Simulation summary

bare Si(100), with buckled dimers (p(2×2)), surface Si atom (bonded to 3 Si, and to Mo of the adsorbate; 0.1 Å below the adsorbate-free surface's top heavy atom) beside reacted Mo(CO)6 (split into C5MoO5 (on Si) and CO (on Si)), coverage 0.85 per nm²
functional: r²SCAN on r²SCAN+rVV10 geometries
remark: other products may be lower
Bader charge of Si (ground state): 0.21 e
Bader charge of Si (with the core hole, counting its charge): -1.07 e

clean C54 TiSi2(001) surface, surface Si atom (bonded to H, Si and 4 Ti; level with the adsorbate-free surface's top heavy atom) beside reacted trisilylamine (split into H8NSi3 (on Si and Ti) and H (on Si and Ti)), coverage 0.64 per nm²
functional: r²SCAN on r²SCAN+rVV10 geometries
remark: the thin slab distorts; the surface is metastable, as it has a lower form; other products may be lower
Bader charge of Si (ground state): -0.04 e
Bader charge of Si (with the core hole, counting its charge): -0.68 e

β-trisilicon tetranitride, (O_N–O_i) defect complex, charge -1, on the N site with 3 Si at 1.73 Å, atom: Si with 1 O at 1.61 Å and 3 N at 1.73 to 1.75 Å, part of the defect
functional: DFT-r2SCAN
Bader charge of Si (ground state): 3.10 e
change in the Bader charge of Si (from the perfect crystal): 0.02 e

an extra Si atom in amorphous Ti38B25N37, relaxed from the largest voids, mean over sites
functional: DFT-r2SCAN
remark: a learned potential made the glass
Bader charge of Si (at rest): 1.94 e
Bader volume of Si (at rest): 8.2 Å³
magnetic moment of Si (at rest): 0.0 μB
distance from Si to its nearest atom (at rest): 1.75 Å

NiSi (nickel monosilicide) in Pnma, #62, MnP-type structure, axes b < a < c
functional: DFT-r2SCAN
Bader charge of Si (on the site beside 6 Ni and 2 Si): 0.56 e
Bader charge of Ni (on the site beside 6 Si and 4 Ni): -0.56 e

bare AlN(10-10) surface, Si atom (in ClH2Si; bonded to 2 H and Cl, and to N of the surface) of reacted SiH2Cl2 (split into ClH2Si (on Al and N) and Cl (on Al)), coverage 1.08 per nm²
functional: r²SCAN on r²SCAN+rVV10 geometries
remark: other products may be lower
Bader charge of Si (ground state): 2.72 e
Bader charge of Si (with the core hole, counting its charge): 2.07 e
adsorbate's gain of Bader electrons with the core hole (which overstates the charge transfer): 0.43

amorphous SiO2 surface at a coverage of 4.1 Si-CH3 groups per nm², surface Si atom (bonded to 2 O and C, and to C of the adsorbate; 2.2 Å below the adsorbate-free surface's top heavy atom) beside reacted AlEt3 (split into C4H10Al (on O) and C2H5 (on Si)), coverage 0.69 per nm²
functional: r²SCAN on r²SCAN+rVV10 geometries
remark: one small patch, and a learned potential made the glass; other products may be lower
Bader charge of Si (ground state): 3.00 e
Bader charge of Si (with the core hole, counting its charge): 2.54 e

monoclinic ZrO2(-111) hydroxylated to 4.5 bridged OH groups/nm², Si atom (bonded to N and 3 C) of intact adsorbed SiMe3(NMe2), coverage 0.75 per nm²
functional: r²SCAN on r²SCAN+rVV10 geometries
remark: a bond of the surface opens
Bader charge of Si (ground state): 2.85 e
Bader charge of Si (with the core hole, counting its charge): 2.04 e
adsorbate's gain of Bader electrons with the core hole (which overstates the charge transfer): 0.11

Si2N2O in Cmc21, F on O's site next to a vacancy of N, charge -2, atom: Si with 1 F at 1.71 Å, 2 N at 1.89 to 1.91 Å and 2 Si at 2.48 to 2.51 Å, 1.1 Å from the defect
functional: DFT-r2SCAN
Bader charge of Si (ground state): 1.86 e
change in the Bader charge of Si (from the perfect crystal): -1.27 e

pristine ruthenium (0001) substrate, Si atom (in C4H11OSi; bonded to O and 2 C, and to 2 Ru of the surface) of reacted SiMe3(OEt) (split into C4H11OSi (on Ru) and CH3 (on Ru)), coverage 0.99 per nm²
functional: r²SCAN on r²SCAN+rVV10 geometries
remark: other products may be lower
Bader charge of Si (ground state): 2.27 e
Bader charge of Si (with the core hole, counting its charge): 1.53 e
adsorbate's gain of Bader electrons with the core hole (which overstates the charge transfer): 1.04

Ir(111), with a quarter layer of O in fcc hollows (2×2), Si atom (bonded to N and 3 C; one of 2 alike) of intact adsorbed SiMe3(NHSiMe3), coverage 0.98 per nm²
functional: r²SCAN on r²SCAN+rVV10 geometries
Bader charge of Si (ground state): 2.87 e
Bader charge of Si (with the core hole, counting its charge): 2.16 e
adsorbate's gain of Bader electrons with the core hole (which overstates the charge transfer): 0.31
range of the initial-state Si 2p3/2 shifts over the like atoms (highest less lowest): 0.27 eV

gaseous disilane (Si2H6), Si atom (bonded to 3 H and Si; one of 2 alike), isolated molecule
functional: r²SCAN on r²SCAN+rVV10 geometries
Bader charge of Si (ground state): 1.85 e
Bader charge of Si (with the core hole, counting its charge): 0.89 e

metal-insulator-metal stack (amorphous SiO2, TaN(001) electrodes, O excess of 4.0 atoms/nm²), Si atom (bonded to 4 O at 1.60 to 1.63 Å; 5.4 Å into the amorphous SiO2 from the electrode's outer plane) in a stack
functional: DFT-r2SCAN
remark: one small model of the interface
Bader charge of Si (ground state): 3.35 e
gain of electrons on the atom with a core hole (in the bands within about 1 eV of the Fermi level): 0.00

bare m-HfO2(-111) surface, Si atom (in SiH3; bonded to 3 H, and to O of the surface) of reacted trisilylamine (split into SiH3 (on O) and H6NSi2 (on Hf)), coverage 0.76 per nm²
functional: r²SCAN on r²SCAN+rVV10 geometries
remark: other products may be lower
Bader charge of Si (ground state): 2.77 e
Bader charge of Si (with the core hole, counting its charge): 2.16 e
adsorbate's gain of Bader electrons with the core hole (which overstates the charge transfer): 0.30

bare W(110), Si atom (bonded to 4 F, and to W of the surface) of intact adsorbed SiF4, coverage 0.88 per nm²
functional: r²SCAN on r²SCAN+rVV10 geometries
remark: partly dissociated, with a bond stretched by over 18%; at best metastable, as a reacted form is lower
Bader charge of Si (ground state): 2.13 e
Bader charge of Si (with the core hole, counting its charge): 2.01 e
adsorbate's gain of Bader electrons with the core hole (which overstates the charge transfer): 0.86

4H-carborundum in P6_3mc, #186, (Si_C–V_C) defect complex, 4H polytype, charge +2, on the C site with 4 Si at 1.89 Å, atom: Si with 4 Si at 2.15 to 2.20 Å, part of the defect
functional: DFT-r2SCAN
remark: leaves out electrons in basins with no nucleus
Bader charge of Si (ground state): 1.41 e

pristine CoSi2(111) terminated by a complete Si–Co–Si triple layer, surface Si atom (bonded to 3 Co and Si, and to Si of the adsorbate; level with the adsorbate-free surface's top heavy atom) beside intact adsorbed SiCl2, coverage 0.91 per nm²
functional: r²SCAN on r²SCAN+rVV10 geometries
Bader charge of Si (ground state): 0.44 e
Bader charge of Si (with the core hole, counting its charge): -0.57 e

TaC (tantalum(IV) carbide) in Fm-3m, #225, Si diffusion by exchange with a vacancy, on Ta's site, paired with a vacancy of Ta
functional: DFT-r2SCAN
Bader charge of Si (at the transition state): 2.13 e
magnetic moment of Si (at the transition state): 0.0 μB
relaxation volume (at the transition state): 4.2 Å³
shortest Si-C distance (at the transition state): 1.86 Å

GaP in F-43m, Si on P's site at the coherent twin boundary on (111), a rotation twin, charge -1
functional: r²SCAN (VASP)
Bader charge of Si (on the site nearest the fault plane): -0.1 e
shortest Si-Ga distance (on the site nearest the fault plane): 2.351 Å
displacement of Si off its site (on the site nearest the fault plane): 0.00 Å
Bader charge of Si (far from the fault): -0.1 e
shortest Si-Ga distance (far from the fault): 2.350 Å
displacement of Si off its site (far from the fault): 0.00 Å

InN (indium mononitride) in P6_3mc, #186, Si substituting for In at an IDB*-type inversion domain boundary on (10-10), charge +1
functional: DFT-r2SCAN
Bader charge of Si (on the site nearest the fault plane): 3.10 e
distance from Si to its nearest atom (on the site nearest the fault plane): 1.802 Å
Bader charge of Si (far from the fault): 3.10 e
distance from Si to its nearest atom (far from the fault): 1.802 Å

amorphous Al2O3 with 7.2 OH groups/nm², Si atom (bonded to N and 3 C) of intact adsorbed SiMe3(NMe2), coverage 0.90 per nm²
functional: r²SCAN on r²SCAN+rVV10 geometries
remark: one small patch, and a learned potential made the glass; the surface is metastable, as it has a lower form
Bader charge of Si (ground state): 2.84 e
Bader charge of Si (with the core hole, counting its charge): 1.97 e
adsorbate's gain of Bader electrons with the core hole (which overstates the charge transfer): 0.09

bare non-crystalline InGaZnO4, Si atom (bonded to 3 C and Cl) of intact adsorbed SiMe3Cl, coverage 0.86 per nm²
functional: r²SCAN on r²SCAN+rVV10 geometries
remark: one small patch, and a learned potential made the glass; at best metastable, as a reacted form is lower
Bader charge of Si (ground state): 2.78 e
Bader charge of Si (with the core hole, counting its charge): 1.80 e
adsorbate's gain of Bader electrons with the core hole (which overstates the charge transfer): 0.10

zinc-blende Si0.5Ge0.5, (H_i–H_i) defect complex, an ordered alloy, charge 0
functional: DFT-r2SCAN
Bader charge of Si (mean over 2 atoms 2.4 Å from the defect's centre): 0.36 e
Bader charge of Si (mean over 2 atoms 2.5 Å from the defect's centre): 0.33 e
Bader charge of Ge (mean over 6 atoms 2.8 Å from the defect's centre): -0.32 e
Bader charge of Si (mean over 4 atoms 4.6 Å from the defect's centre): 0.35 e
Bader charge of Ge (mean over 2 atoms 4.8 Å from the defect's centre): -0.37 e

TaN (tantalum(III) nitride) in P-6m2, #187, Si diffusion by exchange with a vacancy, on Ta's site, paired with a vacancy of Ta
functional: DFT-r2SCAN
remark: a structure wasn't relaxed in its final electronic state
Bader charge of Si (in the lowest state): 2.43 e
magnetic moment of Si (in the lowest state): 0.01 μB
relaxation volume (in the lowest state): -4.8 Å³
shortest Si-N distance (in the lowest state): 1.77 Å